Calculated properties

Task: estimate the r2SCAN result for Cu on the Al site at the coincidence interface between Al3Sc(111) and N-terminated TaN(0001) in the WC structure (substitution at the most compressed Al site, coverage one solute per 0.87 nm², 1 and 4 surface cells matched, relative rotation 0°, TaN strained -1.6% and -1.6%) (remark: not checked against measurements; an idealized interface, with no sites tried inside the TaN).
Answer: impurity segregation energy with respect to a substitutional lattice site in bulk Al3Sc (negative if bound) 0.69 eV

Task: estimate the HSE06 on r2SCAN geometries result for an O atom (bonded to 3 In and 1 Zn; 3.81 Å from the defect) at interstitial H (charge -1; as H on metal; nearest metals In at 1.8 Å, Zn at 2.6 Å, In at 3.1 Å, Zn at 3.1 Å and Zn at 3.1 Å) in a-InZnO (In:Zn = 1:1) (remark: such values missed their lab check; a learned potential made the glass; usually not the lowest form at this charge).
Answer: NQCC C_Q for ¹⁷O 2.92 MHz

Q: What does ωB97M-V//r2SCAN+rVV10 give for the ligand transfer F* + AlCl3 → Cl* + AlFCl2, which hands Cl to a top Zr atom (originally bonded to 5 F and 3 O) on fluorinated m-ZrO2(-111), F areal density 18.0 × 10¹⁴ cm⁻² (in-plane supercell area: 1.33 nm2) (remark: not checked against measurements; the starting site has a lower form; the surface is metastable, as it has a lower form)?
A: The energy of the most strongly bound state found relative to the separated reactants is -1.78 eV and the ΔE from the most strongly bound state found to the isolated products is 1.95 eV.

Q: What does r2SCAN give for Fe_Hf in ZrHfO4 in Pc (total magnetization (μB): 5 for q = +1, 6 for q = 0) (remark: the same atoms are lower as another defect; the spin is unsure; the host itself traps this carrier about as well; this method missed its lab check)?
A: The (0/+1) donor level above the valence band is 0.50 eV and the donor ionization energy (0/+1) is 3.97 eV.

Task: estimate the r2SCAN+rVV10 result for a ferroelectric Pca2_1 Hf0.5Zr0.5O2(001) film sandwiched between Mo(110) electrodes under short-circuit conditions (8 cation planes thick, ordered alloy, bcc Mo strained to fit the film, abrupt single-domain model, polarization counted from cubic fluorite, with Nb in place of all the outermost cations and 1/2 O added for each outermost cation at its top interface, polarized toward the top interface) (remark: not checked against measurements).
Answer: Δ(E_CBM − EF) at the top interface relative to the stoichiometric termination 0.26 eV

Q: What does HSE06 give for Pd_C in C in Fd-3m (charge 0, spin 1, about C3v symmetry, nucleus: C with 4 C at 1.52 to 1.55 Å, 3.93 Å from the atom with the most spin, mean of 6 alike)?
A: The ¹³C isotropic hyperfine parameter a_iso is 18.0 MHz, the dipolar ¹³C hyperfine coupling constant T (A∥ = a_iso + 2T) is 1.91 MHz, the spin density integrated over the atom's Voronoi cell is 0.031 electrons, the s-orbital spin population in the atom's PAW sphere is 0.005 electrons and the p-orbital spin population in the atom's PAW sphere is 0.018 electrons.

Q: What does HSE06 ΔSCF on r2SCAN+rVV10 geometries give for a C atom (in C4H10AlO; bonded to 3 H and C; one of 2 alike) of reacted AlMe2(OiPr) (split into C4H10AlClO (with Cl from the slab, with no bond to the surface) and CH3 (on Si)) on Cl–Si(111) (one Si–Cl bond per top-layer atom) (adsorbed at a surface density of 0.87 × 10¹⁴ per cm²) (remark: not checked against measurements; other products may be lower)?
A: The C 1s binding energy shift relative to C bonded to 3 H and C in gas-phase AlMe2(OiPr) is -0.72 eV.

Q: What does HSE06 give for the (C_Si + Ti_Si) complex in 4H-SiC (4H polytype, charge -1, spin 1/2, on the quasi-cubic site of Si and the quasi-cubic site of Si, about C1 symmetry, nucleus: C with 4 C at 1.60 to 1.68 Å, part of the defect, 3.1 Å from the atom with the most spin)?
A: The ¹³C isotropic hyperfine parameter a_iso is 57.1 MHz, the dipolar ¹³C hyperfine coupling constant T (A∥ = a_iso + 2T) is 1.97 MHz, the spin density integrated over the atom's Voronoi cell is 0.022 electrons, the s-orbital spin population in the atom's PAW sphere is 0.008 electrons and the p-orbital spin population in the atom's PAW sphere is 0.011 electrons.

Q: What does TASK give for oxygen vacancy near the a-HfO2/a-Al2O3 interface (site in the amorphous Al2O3 film, 3.0 Å off interface 1, CN = 3 (Al)) (remark: one site in one model; a metastable level in HSE06; not converged with the cell's size; the same calculation in HSE06 missed its lab check)?
A: The +1/0 CTL referenced to the VBM of amorphous HfO2 is 3.45 eV.

Q: What does r2SCAN give for GaSb in F-43m (in tension along [110], other stresses relaxed) (remark: not checked against measurements)?
A: The nominal tensile strain at the stress maximum is 22.5 %.

Q: What does r2SCAN ΔSCF on r2SCAN+rVV10 geometries give for a Zn atom (in a molecule with no bond to the surface; bonded to 2 C) of intact adsorbed ZnEt2 on (101) surface of α-cristobalite SiO2 bearing 2.4 trimethylsiloxy and 2.4 OH groups per square nanometer (adsorbed at a surface density of 0.61 × 10¹⁴ per cm²) (remark: not checked against measurements; one of several forms of this termination)?
A: The Zn 2p3/2 CLS relative to Zn with 2 C neighbors in gaseous Zn(C2H5)2 is -1.64 eV, the initial-state part of the Zn 2p3/2 shift (relative to Zn bonded to 2 C in gaseous ZnEt2) is -0.72 eV and the final-state (screening) part of the Zn 2p3/2 shift (relative to Zn bonded to 2 C in gaseous ZnEt2) is -0.92 eV.

Task: estimate the r2SCAN ΔSCF on r2SCAN+rVV10 geometries result for a Zn atom (bonded to 2 C, and to O of the surface) of intact adsorbed ZnEt2 on a-InGaZnO4 with OH coverage of 6.9 nm⁻² (adsorbed at a surface density of 0.43 × 10¹⁴ per cm²) (remark: not checked against measurements; one small patch, and a learned potential made the glass; the surface is metastable, as it has a lower form).
Answer: Zn 2p3/2 CLS relative to Zn with 2 C neighbors in gaseous Zn(C2H5)2 -1.98 eV, initial-state part of the Zn 2p3/2 shift (relative to Zn bonded to 2 C in gaseous ZnEt2) -0.88 eV and final-state (screening) part of the Zn 2p3/2 shift (relative to Zn bonded to 2 C in gaseous ZnEt2) -1.10 eV

Q: What does HSE06 give for Ir_Ge in tetragonal GeO2 (charge 0, spin 1/2, about D2h symmetry, nucleus: O with 2 Ge at 1.86 to 1.89 Å and 1 Ir at 1.97 Å, 1.97 Å from the atom with the most spin, mean of 4 alike)?
A: The ¹⁷O HFC principal value Aii (lowest in magnitude) is 2.52 MHz, the oxygen-17 hyperfine interaction tensor eigenvalue with the middle absolute value is 3.42 MHz, the ¹⁷O principal hyperfine coupling constant (largest in magnitude) is -15.0 MHz and the core spin-polarisation contribution to A_iso(¹⁷O) is 4.12 MHz.

Q: What does optB88-vdW//rev-vdW-DF2 give for N2H4* → NH2NH* + H*, Ru(0001), 3.1 Me-amd nm⁻² precoverage (1.59 nm² cell, Me-amd: N,N'-dimethylacetamidinate) (remark: the same calculation in rev-vdW-DF2 missed its lab check on clean surfaces' barriers)?
A: The activation energy from the adsorbed reactant is 0.85 eV and the Ea,rev (from separately adsorbed products) is 1.60 eV.

Task: estimate the PBEsol on r2SCAN geometries result for interstitial Cr diffusion in TiSi2 in Cmcm (axes a < c < b).
Answer: local magnetic moment on Cr in the transition state 0.78 μ_B

Task: estimate the HISS result for F on O's site in amorphous In-Ga oxide (In:Ga = 1:5) (mean over sites, Fermi level at the conduction band minimum, against ½F2 and ½O2) (remark: a learned potential made the glass; not checked against measurements).
Answer: E_form, charge state +1 0.15 eV

Q: What does PBE0-D3(BJ)/SMD//B3LYP-D4 give for the Si–N bond-breaking step in the wet etching of SiCN (modeled by the Si(CH3)2(NH2)-NHSiH3 cluster) by aqueous HF with HCl (associative reaction path, 1 M etchant as a preformed complex, 3 added explicit waters) (remark: this method missed its lab check; the vibrations don't confirm a saddle)?
A: The Gibbs energy ΔG of the Si–N bond-breaking transition state TS3 at 25 °C referenced to infinitely separated reactants is -52.8 kJ/mol.

Q: What does r2SCAN give for Zn at the Ir/TiN coincidence phase boundary with (111) planes facing each other and Ti-terminated TiN (1 solute per 1.02 nm², 16:13 surface unit cell match, twist angle 13.9°, TiN strain 0.8% and 0.8%) (remark: not checked against measurements; an idealized interface, with no sites tried inside the TiN; the conductor would break within itself first)?
A: The ΔE_seg^s, bulk Ir substitutional site → Ir fracture surface (negative if segregation is favored) is -0.84 eV.

Task: estimate the PBE0-D3(BJ)//ωB97X-D3(BJ) result for the gas-phase oxidative addition Ir(hfac)(CO)2 + HI → IrH(hfac)I(CO)2 (hfac: hexafluoroacetylacetonate) (remark: the same calculation in ωB97M-V missed its lab check on transition metals' reaction enthalpies; the path may end in a higher isomer of the product).
Answer: reaction enthalpy ΔHr (298 K) -67.1 kJ/mol

Q: What does rev-vdW-DF2//r2SCAN+rVV10 give for initially bare amorphous HfO2, after adsorbing 7.5 HCl per nm² (1.20 nm² cell) (remark: a rebuilt layer, which a real surface needn't reach; one patch of a glass that a learned potential made)?
A: The shift of the vacuum level from the unmodified surface, relative to the potential deep in the slab is 1.11 eV.

Q: What does rev-vdW-DF2 give for Sc(acac)3 adsorbed on Al/Sc-terminated Al3Sc(111) precovered with 10.3 Sc per nm² (2.03 nm² cell, acac: acetylacetonate) (remark: this method missed its lab check on clean surfaces; the surface itself rearranges; it may split as it lands; it binds differently on the clean surface)?
A: The change in adsorption energy relative to the clean surface (positive = weaker binding) is -8.66 eV.

Q: What does r2SCAN give for a (001)-oriented Rh2Si surface in Pnma (Co2Si structure type, b < a < c setting, 22.1 Å thick slab, 1×1 relaxation cell, cut across an interplanar spacing of 0.80 Å, both faces Rh-terminated) (remark: r2SCAN probably overstates the clean faces' magnetism)?
A: The work function φ is 4.7 eV.

Task: estimate the HSE06 result for an O vacancy with added N near the interface of amorphous HfO2 on amorphous SiO2 (2.7 Å into the amorphous HfO2 from interface 1) (remark: one site in one model; the defect moves or rebonds away from this site).
Answer: net spin magnetic moment in charge state +4 1 μ_B, d(N–O), shortest bond of the N atom, q = +4 1.336 Å, q_IAO(N), charge state +4 0.10 e and Hirshfeld spin on the main spin-bearing atom, N, q = +4 0.58 μ_B

Q: What does binary-encounter-Bethe (BEB) theory on Hartree-Fock orbitals with an ωB97M-V threshold give for gaseous AsCl2(NCO) (name: dichloro(isocyanato)arsine) (remark: this method missed its lab check)?
A: The σ_max (total electron-impact ionization) is 12.8 Å².